{"compound": "ordered In0.125Al0.875N", "space_group": "Pm", "system": "carbon dopant on a nitrogen site (site 2 of 8), 1 in 16", "method": "SCAN+rVV10", "remark": "doubtful: it includes the strain energy of another functional's geometry", "substitution energy E_sub [eV]": 4.82}
{"compound": "InGa2As2Sb(100) slab", "space_group": "I-4m2", "system": "8.4 Å film", "method": "r²SCAN", "conduction band minimum below the vacuum level [eV]": 4.00}
{"compound": "pyrite platinum pernitride", "method": "DD-r2SCANH", "calculated largest eigenvalue gap in the neighborhood of the Fermi level [eV]": 1.938, "calculated gap between the highest occupied and lowest unoccupied levels [eV]": 1.938}
{"compound": "Ag-Cu-Al compound AgCuAl4", "space_group": "P3m1", "system": "(11-20) face, 5.7 Å film", "method": "PBEsol", "calculated energy band gap [eV]": 0.00}
{"compound": "ferroelectric lithium niobate", "space_group": "R3c", "system": "neutral lithium-on-niobium antisite defect, 40-atom cell", "method": "vdW-DF", "net spin magnetisation per cell [Bohr magnetons]": 4, "maximum spin magnetic moment on a single atom [Bohr magnetons]": 1.006}
{"compound": "RuAsSe", "space_group": "P21/c", "method": "PBEsol0", "calculated largest eigenvalue gap in the neighborhood of the Fermi level [eV]": 1.864, "calculated gap between the highest occupied and lowest unoccupied levels [eV]": 1.864}
{"compound": "cesium indium bismuth iodide (Cs2InBiI6)", "space_group": "R-3", "method": "r2SCAN+D3(BJ)", "calculated energy band gap [eV]": 0.73}
{"compound": "strontium tantalum nitride (Sr3TaN3)", "space_group": "Cmcm", "method": "SG4", "electron effective mass [m_0]": 0.74}
{"compound": "HfFeCo4", "space_group": "F-43m", "system": "Au substituting for Co, 1 in 16", "method": "HSE06", "remark": "doubtful: the cells may be in different spin or electronic states, so their differences needn't come from the stated change", "substitution energy E_sub [eV]": -0.78}
{"compound": "akimotoite (magnesium metasilicate)", "space_group": "R-3", "method": "HSE06", "calculated largest eigenvalue gap in the neighborhood of the Fermi level [eV]": 8.136, "calculated gap between the highest occupied and lowest unoccupied levels [eV]": 8.136, "experimental value": "MgSiO3 (enstatite, Pbca): band gap = 8.8 eV (300 K, normal-incidence specular reflectance)"}
{"compound": "beta-CsBiS2(001) slab", "space_group": "P21/c", "system": "3.6 Å film", "method": "HSE12s", "calculated energy band gap [eV]": 2.86, "experimental value": "bulk CsBiS2 (β, CsSbS2 type, P21/c): band gap = 1.43 eV"}
{"compound": "hafnium gallium nitride (Hf10Ga6N)", "space_group": "P-31m", "system": "(11-20) face, 7.9 Å film", "method": "r²SCAN", "work function [eV]": 4.53}
{"compound": "Mn-Pt-Zn compound MnPt2Zn8", "space_group": "Immm", "system": "(010) face, 3.5 Å film", "method": "optB88-vdW", "remark": "not the ground state; doubtful", "spin polarization near the Fermi level [%]": -34.69}
{"compound": "Ba2Cu3BiO6", "space_group": "P4/mmm", "method": "r2SCAN+rVV10", "mean atomic volume [Å3/atom]": 14.9}
{"compound": "Zn2Al3InSi2N8", "space_group": "C2", "method": "SevenNet-0+D3(BJ) (machine-learned potential)", "mean atomic volume [Å3/atom]": 11.0}
{"compound": "Zr4Zn2S", "space_group": "C2/m", "method": "HSEsol", "calculated energy band gap [eV]": 0.00}
{"compound": "barium metatantalate(11-20) slab", "space_group": "P-31m", "system": "5.3 Å film", "method": "BEEF-vdW", "conduction band minimum below the vacuum level [eV]": 2.28}
{"compound": "orthorhombic ruthenium diboride", "system": "oxygen dopant on a boron site, 1 in 16", "method": "r²SCAN", "a [Å]": 2.861, "b lattice parameter [Å]": 4.718, "length of lattice vector c [Å]": 4.080, "average distance from the impurity site to the 3 nearest atoms [Å]": 1.654, "change in average atomic volume [%]": 2.186}
{"compound": "MgHfZn2", "space_group": "Fm-3m", "system": "(110) surface, 6.9 Å film", "method": "SOGGA", "mean density of states in a window of roughly ±0.2 eV centred on E_F [states/eV per atom]": 0.554}
{"compound": "manganese iron nickel arsenide (Mn8Fe3NiAs4)", "space_group": "P-43m", "method": "PBEsol+DMFT", "largest paramagnetic-state d-shell local moment at long times [Bohr magnetons]": 2.884, "max. instantaneous d moment [Bohr magnetons]": 3.166}
{"compound": "platinum telluride (Pt5Te)", "space_group": "C2/m", "method": "vdW-DF3-opt2", "mean density of states in a window of roughly ±0.4 eV centred on E_F [states/eV per atom]": 0.904}
{"compound": "BaTlSb", "space_group": "P63mc", "system": "(10-10) surface, 16.7 Å film", "method": "rMS-RPBEl", "conduction band minimum below the vacuum level [eV]": 2.51}
{"compound": "Pd-Cu-Ga compound Pd4Cu3Ga2", "space_group": "P-3m1", "system": "(10-10) face, 10.9 Å film", "method": "r²SCAN", "surface energy γ [J/m2]": 1.63}
{"compound": "lithium scandium lead oxide (LiScPb2O6)", "space_group": "R3", "system": "indium dopant on a lead site (site 1 of 2), 25% In", "method": "LDA (VWN)", "calculated gap between the highest occupied and lowest unoccupied levels [eV]": 0.000}